Calculated properties

When Ge1 Mo1 Si1 V5 in No. 25 is calculated with r²SCAN, the crystallographic density D_x is 7.03 g/cm^3, the energy above the convex hull of competing phases is 6 meV per atom, the E_coh is 5.12 eV per atom and the DOS at E_F is 1.11 per eV per atom.
We ran G0W0 from PBEsol on lithium copper germanide (LiCu2Ge) in No. 225 (start: PBEsol) and found that its inelastic lifetime τ of 2 eV electrons from PBEsol-based G0W0 is 24.4 fs, its inelastic mean free path λ for electrons at 2 eV from one-shot GW with a PBEsol starting point is 17.3 nm, its G0W0/PBEsol hot-hole lifetime at 2 eV is 11.9 fs, its hot-hole inelastic scattering length at 2 eV by G0W0 starting from PBEsol is 5.2 nm and its inelastic mean free path λ for electrons at 5 eV from one-shot GW with a PBEsol starting point is 3.4 nm.
We ran r²SCAN on wurtzite magnesium selenide and found that its formation energy is -1.48 eV per atom. When MgSe (NaCl type (B1), Fm-3m) is measured, the formation enthalpy is -272 kJ/mol, or -1.41 eV/atom (298 K).
When CsLaIn4I8 in I-4 is calculated with r²SCAN, the ion-clamped dielectric constant (r²SCAN) is 5.66.
When intermetallic Sc2TcAu in No. 123 (spin-orbit: if heavy) is calculated with Ziman's formula (on r²SCAN's electron-phonon coupling, with PBEsol's spin-orbit correction), the phonon-limited TCR at 300 K (r2SCAN, including any SOC correction) is 0.364 % per K.
When Bi1 Ca1 Mg4 Sb3 Sr1 in No. 11 is calculated with r²SCAN, the formation energy is -0.75 eV per atom.
We ran r²SCAN+rVV10 on a (001) slab of Ge1 Mg8 Sb1 in No. 47 and found that its surface formation energy is 0.71 J m-2.
We ran DD-r²SCANH with spin-orbit coupling on ordered MgIn2Se1.5S2.5 in No. 8 and found that its DD-r2SCANH minimum direct gap minus fundamental gap is 0.00 eV.
When lithium zinc indium sulfide (LiZn2InS4) in No. 121 is calculated with r²SCAN, the atomic volume is 21.0 Å³ per atom.
We ran HSE on Pb2GeO6 in P321 and found that its calculated band gap is 0.77 eV.
We ran r²SCAN on lithium silver fluoride (Li3Ag2F4) in No. 166 and found that its orientationally averaged coefficient of linear thermal expansion α_L at 300 K from fully quasiharmonic r²SCAN calculations is 39.4 ×10⁻⁶ K⁻¹, its percentage of the positive CTE contribution offset by negative-Grüneisen modes at 300 K (r2SCAN) is 0.00 % and its E·⟨α_L⟩² (⟨α_L⟩ from r2SCAN at T = 300 K) is 94.6 J/(m³ K²).
We ran Boltzmann equation in PET-MAD, on a structure that the potential relaxed and DFT didn't, with Y's mass set to 138.9 on B2 Ga1 O6 Y1 in No. 148 (temperature: 300, mass of: Y, mass: 138.9) and found that its direction-averaged lattice thermal conductivity κ_lat at 300 K from the phonon BTE with a machine learning potential and one element's atomic mass altered is 7.24 W m-1 K-1, its lattice thermal conductivity along the most conductive direction at 300 K from the Boltzmann transport equation (machine-learned potential, atomic mass of one element changed) is 7.81 W m-1 K-1, its phonon thermal conductivity κ_ph in the lowest-κ direction at 300 K, from the Boltzmann equation with an ML potential and a modified mass for one element is 6.96 W m-1 K-1, its ratio of maximum to minimum directional lattice thermal conductivity at 300 K from the Boltzmann transport equation with a machine learning potential and a modified atomic mass for one element is 1.12, its isotopically pure κ_lat at 300 K (orientational average, phonon BTE, machine-learned force field, mass substitution on one element) is 7.32 W m-1 K-1 and its MLIP-BTE average phonon linewidth normalized by frequency at 300 K with mass substitution on one element is 1.94 %.